Relaxed structures from a DFT study of interstitial H near the interface of amorphous Al2O3 on monolayer MoS2

They can include metastable forms and reference structures, such as a clean host or a free molecule. Learned potentials proposed many of the starting structures, and made any amorphous part.

A periodic cell (Al60H9Mo16O94S32, charge -1), relaxed in r2SCAN+rVV10:
211
Lattice="12.6898 0 0 0 10.9897 0 0 0 19.6064" pbc="T T T"
H 8.727 7.868 0.317
S 9.688 7.322 1.193
S 3.528 1.727 1.493
S 6.691 1.731 1.474
S 9.873 1.728 1.487
S 1.923 4.474 1.526
S 5.099 4.474 1.477
S 8.293 4.451 1.454
S 11.467 4.518 1.515
S 0.318 7.196 1.505
S 3.513 7.215 1.486
S 6.654 7.23 1.46
S 1.947 9.95 1.524
S 5.097 9.973 1.48
S 8.249 9.992 1.456
S 11.448 9.96 1.49
S 0.322 1.735 1.57
Mo 5.114 0.812 3.042
Mo 8.274 0.815 3.034
Mo 6.695 3.566 3.026
Mo 9.886 3.566 3.04
Mo 5.102 6.298 3.042
Mo 8.291 6.329 2.953
Mo 9.832 9.021 2.973
Mo 6.688 9.058 3.025
Mo 1.949 0.812 3.059
Mo 11.431 0.789 3.062
Mo 0.345 3.566 3.097
Mo 3.531 3.555 3.055
Mo 1.944 6.313 3.066
Mo 11.488 6.297 3.147
Mo 0.337 9.018 3.053
Mo 3.54 9.036 3.053
S 0.342 1.704 4.627
S 3.54 1.719 4.602
S 6.703 1.738 4.594
S 9.852 1.73 4.595
S 1.954 4.48 4.625
S 5.125 4.469 4.603
S 8.289 4.497 4.566
S 11.447 4.47 4.631
S 3.542 7.213 4.62
S 6.725 7.211 4.566
S 9.84 7.224 4.559
S 1.929 9.945 4.573
S 11.422 9.931 4.59
S 5.123 9.969 4.603
S 8.288 9.952 4.574
S 0.381 7.222 4.652
H 2.01 10.649 6.568
H 8.39 6.947 6.758
H 9.043 1.815 7.006
H 3.213 2.321 7.298
O 11.395 3.503 7.346
O 2.247 2.631 7.361
O 2.295 10.904 7.462
O 11.67 6.574 7.704
O 8.545 6.88 7.714
O 10.56 9.142 7.683
O 12.357 0.635 7.837
O 9.456 1.596 7.848
O 4.732 2.04 7.785
O 0.769 8.892 7.869
O 6.67 4.552 8.014
Al 11.232 2.007 8.145
O 3.883 4.79 8.094
Al 12.023 4.882 8.124
O 1.093 5.337 8.063
Al 1.344 1.31 8.233
Al 10.248 7.542 8.193
Al 12.014 9.867 8.224
Al 0.785 7.138 8.293
O 2.752 7.571 8.318
Al 5.275 3.604 8.399
O 4.577 9.894 8.424
Al 2.232 4.062 8.458
Al 2.534 9.373 8.461
Al 7.151 6.07 8.603
O 5.646 7.135 8.574
Al 5.183 0.611 8.687
Al 3.989 6.416 8.755
O 6.853 1.07 9.125
O 0.512 2.756 9.234
Al 8.573 1.396 9.4
Al 5.56 8.73 9.355
O 2.369 1.101 9.67
O 10.859 1.925 9.91
O 11.601 4.822 9.864
O 10.128 7.209 9.904
O 0.265 7.305 10.008
O 12.04 9.898 10.016
O 2.665 3.764 10.143
O 9.382 0.028 10.178
O 5.293 3.4 10.203
O 6.921 9.342 10.24
O 2.185 9.647 10.235
O 7.615 6.182 10.316
O 4.88 0.551 10.5
O 3.742 6.158 10.517
O 8.045 2.563 10.643
Al 1.656 2.4 10.654
Al 11.822 3.245 10.658
Al 11.219 0.281 10.812
Al 11.56 6.392 10.757
Al 3.151 0.143 10.947
Al 6.226 1.922 10.869
O 4.681 8.571 10.872
Al 0.601 8.844 10.907
Al 4.026 4.447 11.11
Al 8.255 10.092 11.1
Al 8.959 7.13 11.319
O 0.129 0.945 11.398
Al 3.452 7.564 11.617
Al 5.654 9.94 11.747
O 0.532 3.254 11.842
Al 6.857 5.594 11.793
O 9.191 8.82 11.852
O 7.076 0.176 11.999
O 10.597 3.513 12.028
O 2.629 1.664 12.141
Al 8.873 3.118 12.066
O 10.267 6.216 12.11
O 1.794 7.935 12.134
O 5.332 4.965 12.321
O 12.604 5.705 12.266
O 12.086 8.418 12.333
O 3.933 10.336 12.411
O 10.653 10.823 12.513
O 5.883 2.282 12.639
O 2.913 4.362 12.63
O 7.735 4.306 12.68
O 7.768 6.787 12.74
Al 0.774 1.548 12.911
Al 10.575 9.104 13.026
Al 1.05 4.434 13.104
Al 10.985 4.922 13.094
Al 0.512 7.169 13.146
O 8.847 1.8 13.208
O 6.244 9.019 13.186
O 4.058 7.14 13.273
Al 7.107 1.248 13.627
Al 3.243 2.707 13.639
Al 10.346 1.05 13.72
Al 6.086 3.816 13.737
O 1.439 0.028 13.777
Al 3.177 10.803 13.866
Al 3.482 5.583 13.984
O 12.028 1.554 14.093
O 1.508 2.852 14.148
Al 8.153 5.713 14.097
O 1.626 5.869 14.146
Al 4.958 8.368 14.169
O 12.224 4.351 14.322
O 9.674 4.774 14.311
O 4.332 3.899 14.547
O 9.509 8.635 14.476
O 3.79 1.268 14.638
O 12.172 7.158 14.69
O 6.899 2.608 14.835
O 6.602 5.252 14.796
Al 7.534 9.139 14.763
O 6.993 10.899 14.81
O 3.712 9.482 14.928
O 11.737 9.761 14.953
Al 0.309 10.934 15.107
O 9.804 0.441 15.231
Al 12.618 2.823 15.394
O 6.081 8.242 15.504
Al 0.09 5.638 15.678
O 3.786 6.002 15.721
O 8.501 6.556 15.718
Al 10.149 7.137 15.782
Al 9.928 4.347 16.046
Al 12.585 8.37 16.022
Al 10.088 9.809 16.041
O 1.218 9.59 16.145
O 10.834 2.823 16.245
O 0.553 1.284 16.263
Al 4.136 1.409 16.385
Al 4.32 4.413 16.424
O 11.037 5.675 16.397
O 8.299 9.616 16.435
O 0.695 4.111 16.511
Al 2.937 9.525 16.511
Al 7.027 2.751 16.602
Al 7.101 5.495 16.579
Al 7.119 0.016 16.658
Al 9.883 1.399 16.704
O 1.024 6.966 16.666
O 3.347 2.924 16.788
O 8.349 4.126 16.784
O 10.936 8.342 16.792
O 5.779 1.3 16.89
O 5.898 4.09 17.036
Al 2.737 6.642 17.02
O 3.059 0.185 17.2
O 8.192 1.444 17.157
Al 5.629 8.078 17.198
O 3.698 8.155 17.337
O 10.605 10.987 17.496
Al 2.004 3.751 17.599
Al 1.418 0.781 17.69
O 6.366 6.642 17.679
O 6.01 9.781 17.706
O 2.973 5.156 17.913
H 11.388 10.839 18.065
H 5.525 10.2 18.428
O 1.555 2.346 18.589
O 0.365 10.751 18.578
H 0.613 10.176 19.304
H 0.997 2.344 19.398

A periodic cell (Al60H9Mo16O94S32, charge -1), relaxed in r2SCAN+rVV10:
211
Lattice="12.6898 0 0 0 10.9897 0 0 0 19.6064" pbc="T T T"
H 12.627 5.098 0.348
S 11.655 4.544 1.233
S 3.591 1.716 1.508
S 6.753 1.715 1.544
S 2.02 4.468 1.492
S 5.184 4.455 1.52
S 0.422 7.232 1.458
S 3.606 7.205 1.494
S 6.752 7.193 1.531
S 9.877 7.209 1.494
S 2.012 9.956 1.518
S 5.175 9.954 1.518
S 8.326 9.956 1.527
S 11.459 9.96 1.526
S 0.351 1.7 1.564
S 9.901 1.748 1.557
S 8.367 4.426 1.557
Mo 0.384 3.597 3.009
Mo 1.998 6.304 3.032
Mo 11.52 6.271 2.971
Mo 0.386 9.037 3.046
Mo 1.993 0.811 3.058
Mo 5.157 0.794 3.081
Mo 8.322 0.78 3.104
Mo 11.465 0.786 3.099
Mo 3.584 3.546 3.072
Mo 6.741 3.542 3.108
Mo 5.16 6.281 3.08
Mo 8.328 6.265 3.084
Mo 3.59 9.025 3.063
Mo 6.748 9.031 3.085
Mo 9.909 9.027 3.08
Mo 9.893 3.526 3.197
S 0.393 1.744 4.607
S 3.565 1.711 4.619
S 1.966 4.478 4.596
S 11.524 4.505 4.583
S 0.386 7.19 4.575
S 3.562 7.2 4.623
S 6.746 7.197 4.642
S 9.945 7.18 4.602
S 1.973 9.943 4.573
S 5.154 9.949 4.636
S 11.505 9.932 4.634
S 6.732 1.7 4.658
S 9.902 1.681 4.68
S 5.143 4.456 4.651
S 8.306 4.465 4.693
S 8.33 9.927 4.654
H 2.002 10.659 6.563
H 8.366 6.94 6.76
H 9.024 1.777 6.999
H 3.204 2.326 7.298
O 11.383 3.508 7.326
O 2.237 2.638 7.357
O 2.281 10.911 7.46
O 11.659 6.581 7.701
O 8.533 6.884 7.714
O 10.546 9.148 7.675
O 12.343 0.642 7.827
O 4.721 2.046 7.782
O 9.439 1.602 7.851
O 0.756 8.895 7.859
O 6.658 4.558 8.017
Al 11.215 2.015 8.133
O 3.872 4.797 8.09
Al 12.011 4.886 8.11
O 1.081 5.343 8.056
Al 1.33 1.319 8.227
Al 10.236 7.548 8.189
Al 12.001 9.874 8.216
Al 0.771 7.142 8.29
O 2.74 7.577 8.313
Al 5.263 3.61 8.397
O 4.567 9.9 8.419
Al 2.221 4.07 8.452
Al 2.52 9.378 8.457
Al 7.138 6.075 8.607
O 5.635 7.142 8.57
Al 5.172 0.617 8.684
Al 3.978 6.423 8.751
O 6.841 1.075 9.124
O 0.498 2.763 9.226
Al 8.56 1.402 9.402
Al 5.55 8.737 9.351
O 2.355 1.107 9.665
O 10.845 1.932 9.9
O 11.586 4.825 9.852
O 10.114 7.218 9.901
O 0.252 7.31 10.003
O 12.027 9.904 10.007
O 2.652 3.771 10.138
O 9.369 0.034 10.179
O 5.278 3.404 10.2
O 6.911 9.347 10.238
O 2.171 9.653 10.229
O 7.602 6.191 10.318
O 4.866 0.556 10.496
O 3.731 6.163 10.512
Al 1.642 2.407 10.647
O 8.031 2.57 10.642
Al 11.807 3.25 10.651
Al 11.546 6.395 10.75
Al 11.204 0.286 10.806
Al 3.136 0.149 10.942
Al 6.213 1.927 10.866
O 4.668 8.577 10.866
Al 0.586 8.849 10.902
Al 4.014 4.452 11.106
Al 8.244 10.096 11.101
Al 8.948 7.138 11.32
O 0.114 0.951 11.39
Al 3.44 7.57 11.611
Al 5.64 9.946 11.742
O 0.519 3.259 11.836
Al 6.845 5.603 11.795
O 9.182 8.828 11.856
O 7.063 0.182 11.996
O 10.585 3.517 12.024
O 2.615 1.669 12.135
Al 8.86 3.126 12.064
O 10.255 6.217 12.103
O 1.782 7.939 12.127
O 5.319 4.971 12.318
O 12.592 5.708 12.259
O 12.075 8.423 12.328
O 3.918 10.34 12.405
O 10.642 10.83 12.508
O 5.869 2.287 12.635
O 2.901 4.365 12.624
O 7.722 4.312 12.68
O 7.758 6.793 12.743
Al 0.761 1.553 12.904
Al 10.572 9.114 13.034
Al 1.038 4.438 13.099
Al 10.973 4.927 13.089
Al 0.501 7.172 13.138
O 8.833 1.806 13.205
O 6.229 9.024 13.18
O 4.046 7.144 13.266
Al 7.093 1.252 13.624
Al 3.231 2.71 13.634
Al 10.333 1.057 13.715
Al 6.072 3.82 13.734
O 1.424 0.033 13.77
Al 3.162 10.806 13.86
Al 3.471 5.586 13.977
O 12.015 1.559 14.088
O 1.495 2.855 14.143
Al 8.139 5.718 14.099
O 1.615 5.871 14.14
Al 4.945 8.372 14.164
O 12.211 4.354 14.318
O 9.663 4.782 14.308
O 4.319 3.902 14.541
O 9.493 8.635 14.477
O 3.777 1.271 14.632
O 12.163 7.158 14.682
O 6.885 2.611 14.831
O 6.587 5.255 14.794
Al 7.52 9.143 14.757
O 6.98 10.903 14.805
O 3.696 9.484 14.921
O 11.72 9.76 14.929
Al 0.29 10.938 15.096
O 9.793 0.445 15.225
Al 12.604 2.826 15.39
O 6.067 8.247 15.499
Al 0.077 5.64 15.673
O 3.775 6.006 15.713
O 8.484 6.556 15.722
Al 10.129 7.141 15.788
Al 9.913 4.351 16.043
Al 12.572 8.371 16.01
Al 10.072 9.812 16.035
O 1.199 9.594 16.134
O 10.82 2.828 16.241
O 0.534 1.283 16.259
Al 4.123 1.412 16.379
Al 4.307 4.417 16.418
O 11.024 5.679 16.396
O 8.285 9.62 16.43
O 0.681 4.113 16.509
Al 2.919 9.527 16.502
Al 7.014 2.753 16.599
Al 7.083 5.496 16.58
Al 7.105 0.018 16.653
Al 9.87 1.403 16.699
O 1.01 6.968 16.661
O 3.334 2.927 16.78
O 8.335 4.128 16.781
O 10.927 8.349 16.784
O 5.765 1.301 16.886
O 5.883 4.089 17.033
Al 2.725 6.644 17.011
O 3.044 0.186 17.19
O 8.179 1.446 17.152
Al 5.612 8.082 17.192
O 3.68 8.159 17.331
O 10.599 0 17.484
Al 1.993 3.751 17.595
Al 1.402 0.778 17.684
O 6.335 6.64 17.672
O 5.995 9.783 17.701
O 2.961 5.158 17.904
H 11.368 10.834 18.067
H 5.515 10.203 18.425
O 1.549 2.342 18.583
O 0.365 10.737 18.578
H 0.625 10.18 19.315
H 1.016 2.329 19.409

A periodic cell (Al60H9Mo16O94S32, charge +1), relaxed in HSE06+D3(BJ):
211
Lattice="12.6898 0 0 0 10.9897 0 0 0 19.6064" pbc="T T T"
H 9.887 7.232 0.26
S 3.563 1.684 1.549
S 6.716 1.687 1.541
S 9.901 1.696 1.546
S 5.13 4.425 1.543
S 8.299 4.41 1.528
S 11.512 4.409 1.529
S 0.421 7.182 1.514
S 3.566 7.173 1.539
S 6.697 7.182 1.536
S 8.297 9.954 1.534
S 11.482 9.957 1.54
S 0.377 1.701 1.604
S 1.972 4.424 1.568
S 9.894 7.197 1.615
S 1.996 9.919 1.557
S 5.144 9.924 1.55
Mo 11.536 6.247 3.044
Mo 1.981 0.772 3.087
Mo 5.143 0.768 3.087
Mo 8.304 0.78 3.078
Mo 11.486 0.774 3.093
Mo 0.385 3.53 3.116
Mo 3.558 3.511 3.095
Mo 6.723 3.512 3.081
Mo 9.905 3.535 3.075
Mo 8.271 6.24 3.057
Mo 1.981 6.268 3.076
Mo 5.136 6.256 3.084
Mo 0.372 9.008 3.062
Mo 3.572 8.993 3.089
Mo 6.736 9.012 3.084
Mo 9.898 9.072 3.073
S 9.908 7.182 4.549
S 0.388 1.686 4.638
S 3.563 1.675 4.624
S 6.724 1.689 4.627
S 9.895 1.705 4.611
S 1.98 4.448 4.638
S 5.143 4.425 4.629
S 8.309 4.433 4.617
S 11.485 4.466 4.614
S 0.389 7.18 4.606
S 3.558 7.167 4.63
S 6.726 7.173 4.618
S 1.959 9.904 4.58
S 5.15 9.924 4.627
S 8.316 9.946 4.628
S 11.491 9.933 4.622
H 1.925 10.576 6.608
H 8.333 6.992 6.78
H 9.129 2.203 7.174
H 3.245 2.309 7.326
O 11.409 3.503 7.318
O 2.275 2.608 7.351
O 2.293 10.868 7.449
O 10.585 9.117 7.638
O 11.672 6.559 7.679
O 8.53 6.878 7.715
O 12.375 0.622 7.83
O 4.741 2.021 7.772
O 9.498 1.688 7.893
O 0.773 8.874 7.854
O 6.643 4.551 7.996
O 3.86 4.766 8.116
Al 12.03 4.878 8.12
O 1.094 5.324 8.058
Al 1.372 1.285 8.222
Al 11.325 2.04 8.213
Al 10.258 7.531 8.186
Al 12.02 9.853 8.223
Al 0.795 7.125 8.305
O 2.745 7.554 8.315
Al 5.26 3.588 8.409
O 4.56 9.88 8.432
Al 2.206 4.025 8.481
Al 2.539 9.355 8.48
Al 7.128 6.059 8.61
O 5.622 7.12 8.587
Al 5.174 0.599 8.704
Al 3.965 6.392 8.778
O 6.843 1.071 9.128
O 0.516 2.74 9.176
Al 8.561 1.401 9.398
Al 5.528 8.712 9.376
O 2.381 1.084 9.662
O 11.591 4.823 9.849
O 10.12 7.199 9.886
O 10.926 1.92 9.967
O 0.253 7.3 9.999
O 12.043 9.89 10.004
O 9.385 0.038 10.151
O 5.267 3.37 10.196
O 2.63 3.73 10.165
O 6.891 9.346 10.232
O 2.179 9.634 10.239
O 7.612 6.171 10.307
O 4.875 0.527 10.507
O 3.708 6.142 10.53
O 8.043 2.57 10.634
Al 1.611 2.348 10.65
Al 11.782 3.293 10.704
Al 11.546 6.399 10.747
Al 11.261 0.279 10.814
Al 6.228 1.911 10.859
O 4.663 8.55 10.896
Al 0.6 8.834 10.903
Al 3.144 0.127 10.954
Al 4.002 4.429 11.107
Al 8.242 10.101 11.059
Al 8.945 7.128 11.3
O 0.207 0.897 11.388
Al 3.434 7.54 11.639
Al 5.649 9.946 11.737
O 0.502 3.23 11.832
Al 6.853 5.598 11.78
O 9.17 8.824 11.807
O 7.08 0.173 11.98
O 10.564 3.548 12.029
O 2.629 1.653 12.148
Al 8.857 3.116 12.064
O 10.262 6.243 12.098
O 1.773 7.917 12.131
O 12.582 5.69 12.241
O 5.335 4.952 12.278
O 12.069 8.409 12.306
O 3.928 10.335 12.422
O 10.67 10.814 12.488
O 5.907 2.274 12.616
O 2.884 4.374 12.639
O 7.73 4.312 12.678
O 7.758 6.787 12.723
Al 0.783 1.524 12.917
Al 10.547 9.09 12.966
Al 1.016 4.421 13.087
Al 10.967 4.949 13.084
Al 0.473 7.158 13.12
O 8.858 1.792 13.193
O 6.231 9.024 13.176
O 4.024 7.124 13.319
Al 7.116 1.246 13.601
Al 3.219 2.704 13.61
Al 10.351 1.033 13.697
Al 6.111 3.809 13.672
O 1.439 0.025 13.808
Al 3.174 10.83 13.869
Al 3.397 5.588 14.006
O 12.028 1.537 14.079
O 1.492 2.852 14.128
Al 8.133 5.724 14.086
O 1.566 5.876 14.132
Al 4.93 8.4 14.147
O 12.2 4.345 14.296
O 9.668 4.813 14.298
O 9.509 8.651 14.436
O 4.363 3.877 14.463
O 3.765 1.298 14.653
O 12.099 7.151 14.657
Al 7.508 9.144 14.732
O 6.907 2.615 14.806
O 6.583 5.248 14.794
O 6.981 10.905 14.78
O 3.679 9.495 14.925
O 11.755 9.757 14.957
Al 0.286 10.962 15.112
O 9.812 0.424 15.204
Al 12.615 2.834 15.372
O 6.052 8.238 15.474
Al 0.085 5.643 15.645
O 8.506 6.575 15.686
Al 10.18 7.123 15.699
O 3.658 5.845 15.806
Al 9.945 4.35 16.014
Al 12.563 8.383 15.985
Al 10.068 9.789 15.997
O 10.829 2.818 16.213
Al 4.475 4.326 16.215
O 0.534 1.306 16.258
O 1.172 9.644 16.262
Al 4.122 1.442 16.395
O 11.042 5.67 16.391
O 8.28 9.621 16.399
O 0.708 4.118 16.459
Al 2.916 9.527 16.503
Al 7.108 0.025 16.612
Al 7.062 2.759 16.565
Al 7.139 5.516 16.567
O 0.994 7.011 16.595
Al 9.881 1.396 16.659
O 3.404 3.022 16.81
O 8.377 4.139 16.768
O 10.911 8.331 16.765
O 5.774 1.315 16.868
O 5.951 4.095 17.038
O 8.195 1.444 17.123
Al 2.663 6.612 17.095
O 3.057 0.204 17.197
Al 5.615 8.077 17.163
O 3.676 8.134 17.307
O 10.589 0.005 17.488
Al 2.009 3.828 17.587
Al 1.404 0.781 17.666
O 6.391 6.665 17.662
O 5.998 9.784 17.676
H 11.376 10.91 18.045
O 2.614 5.302 18.209
H 5.437 10.245 18.302
O 1.573 2.364 18.543
H 0.526 9.913 18.815
O 0.421 10.86 18.759
H 1.023 2.387 19.338

A periodic cell (Al60H9Mo16O94S32, net moment 1 μB), relaxed in HSE06+D3(BJ):
211
Lattice="12.6898 0 0 0 10.9897 0 0 0 19.6064" pbc="T T T"
H 10.505 5.057 0.391
S 11.355 4.557 1.347
S 6.703 1.737 1.544
S 9.884 1.718 1.531
S 8.259 4.49 1.528
S 0.397 7.239 1.515
S 3.557 7.218 1.549
S 9.857 7.267 1.526
S 8.29 9.979 1.544
S 11.449 9.984 1.55
S 3.55 1.742 1.572
S 0.367 1.769 1.633
S 1.946 4.463 1.604
S 5.116 4.48 1.558
S 6.703 7.232 1.551
S 1.985 9.974 1.567
S 5.135 9.976 1.554
Mo 9.873 3.581 3.028
Mo 11.466 6.334 3.017
Mo 1.969 0.814 3.106
Mo 5.134 0.817 3.095
Mo 8.294 0.821 3.074
Mo 11.462 0.815 3.091
Mo 3.557 3.569 3.12
Mo 6.71 3.568 3.088
Mo 1.96 6.321 3.082
Mo 5.132 6.305 3.098
Mo 8.296 6.317 3.072
Mo 3.563 9.043 3.091
Mo 0.357 9.056 3.065
Mo 6.72 9.063 3.092
Mo 9.878 9.072 3.086
Mo 0.426 3.552 3.21
S 3.558 1.721 4.635
S 6.722 1.736 4.628
S 9.878 1.763 4.59
S 5.147 4.48 4.646
S 8.319 4.479 4.606
S 11.454 4.518 4.56
S 0.352 7.226 4.591
S 3.545 7.222 4.633
S 6.725 7.228 4.628
S 9.903 7.224 4.594
S 1.949 9.942 4.588
S 5.137 9.974 4.634
S 8.303 9.987 4.629
S 11.472 9.971 4.62
S 0.372 1.694 4.675
S 2 4.518 4.684
H 1.977 10.616 6.596
H 8.361 6.953 6.769
H 9.068 1.961 7.057
H 3.229 2.312 7.33
O 11.421 3.495 7.315
O 2.264 2.615 7.371
O 2.287 10.881 7.471
O 11.676 6.558 7.692
O 8.537 6.875 7.714
O 10.581 9.121 7.662
O 12.365 0.627 7.84
O 4.739 2.029 7.786
O 9.473 1.636 7.861
O 0.77 8.875 7.867
O 6.646 4.557 8.009
O 3.867 4.777 8.117
Al 12.032 4.87 8.117
O 1.096 5.327 8.067
Al 1.355 1.296 8.238
Al 11.269 2.02 8.163
Al 10.258 7.528 8.186
Al 12.02 9.856 8.227
Al 0.787 7.124 8.306
O 2.745 7.56 8.325
Al 5.263 3.596 8.409
O 4.567 9.887 8.433
Al 2.216 4.038 8.483
Al 2.526 9.358 8.48
Al 7.134 6.067 8.608
O 5.627 7.128 8.589
Al 5.178 0.603 8.699
Al 3.972 6.402 8.775
O 6.848 1.069 9.129
O 0.52 2.753 9.212
Al 8.569 1.396 9.396
Al 5.533 8.72 9.373
O 2.372 1.09 9.674
O 11.594 4.81 9.847
O 10.886 1.92 9.92
O 10.125 7.197 9.888
O 0.252 7.296 10.005
O 12.046 9.896 10.011
O 9.381 0.029 10.158
O 5.278 3.379 10.199
O 2.651 3.743 10.164
O 6.895 9.345 10.239
O 2.176 9.64 10.243
O 7.616 6.183 10.307
O 4.879 0.533 10.506
O 3.721 6.15 10.531
O 8.049 2.568 10.628
Al 1.635 2.373 10.657
Al 11.812 3.255 10.669
Al 11.547 6.381 10.741
Al 11.238 0.283 10.803
Al 3.148 0.13 10.95
Al 6.235 1.915 10.854
O 4.661 8.56 10.892
Al 0.595 8.831 10.905
Al 4.018 4.439 11.11
Al 8.248 10.092 11.074
Al 8.958 7.129 11.305
O 0.157 0.944 11.382
Al 3.436 7.547 11.636
Al 5.651 9.952 11.733
O 0.521 3.247 11.834
Al 6.862 5.601 11.779
O 9.186 8.822 11.82
O 7.083 0.174 11.982
O 10.586 3.52 12.015
O 2.629 1.66 12.146
Al 8.871 3.116 12.053
O 10.262 6.216 12.089
O 1.776 7.917 12.13
O 12.585 5.691 12.242
O 5.344 4.96 12.283
O 12.074 8.415 12.314
O 3.93 10.342 12.42
O 10.661 10.824 12.485
O 5.909 2.275 12.613
O 2.895 4.378 12.639
O 7.738 4.309 12.665
O 7.768 6.785 12.725
Al 0.77 1.544 12.909
Al 10.565 9.108 12.997
Al 1.024 4.43 13.09
Al 10.976 4.927 13.073
Al 0.473 7.159 13.12
O 8.856 1.798 13.187
O 6.234 9.025 13.166
O 4.028 7.132 13.315
Al 7.119 1.247 13.599
Al 3.22 2.708 13.613
Al 10.35 1.043 13.694
Al 6.115 3.808 13.672
O 1.431 0.035 13.779
Al 3.166 10.836 13.861
Al 3.406 5.593 14.003
O 12.024 1.549 14.076
O 1.495 2.857 14.13
Al 8.145 5.714 14.08
O 1.574 5.88 14.128
Al 4.933 8.41 14.142
O 12.206 4.344 14.297
O 9.671 4.787 14.287
O 9.491 8.654 14.439
O 4.366 3.877 14.467
O 3.759 1.299 14.651
O 12.1 7.143 14.653
Al 7.514 9.146 14.729
O 6.911 2.613 14.802
O 6.593 5.242 14.784
O 6.977 10.905 14.776
O 3.689 9.508 14.917
O 11.739 9.754 14.912
Al 0.289 10.945 15.094
O 9.803 0.428 15.195
Al 12.615 2.829 15.374
O 6.054 8.245 15.468
Al 0.081 5.638 15.648
O 8.512 6.557 15.682
Al 10.175 7.118 15.719
O 3.661 5.85 15.798
Al 9.941 4.341 16.008
Al 12.562 8.378 15.975
Al 10.06 9.79 15.995
O 0.532 1.293 16.247
O 10.828 2.812 16.217
Al 4.462 4.326 16.224
O 1.18 9.62 16.174
Al 4.112 1.437 16.397
O 11.038 5.661 16.389
O 8.273 9.622 16.396
O 0.704 4.112 16.464
Al 2.908 9.528 16.49
Al 7.1 0.02 16.613
Al 7.058 2.75 16.562
Al 7.135 5.506 16.56
O 0.989 7 16.593
Al 9.88 1.386 16.66
O 10.916 8.337 16.746
O 3.394 3.016 16.807
O 8.374 4.129 16.763
O 5.768 1.312 16.859
O 5.947 4.085 17.026
O 8.191 1.437 17.119
Al 2.66 6.613 17.088
O 3.036 0.201 17.19
Al 5.607 8.073 17.155
O 3.668 8.136 17.29
O 10.592 10.978 17.461
Al 2.005 3.826 17.598
O 6.364 6.649 17.636
Al 1.392 0.796 17.672
O 5.985 9.777 17.668
H 11.367 10.845 18.033
O 2.635 5.297 18.191
H 5.493 10.204 18.372
O 1.566 2.37 18.55
O 0.357 10.837 18.657
H 0.638 10.106 19.202
H 1.051 2.378 19.373
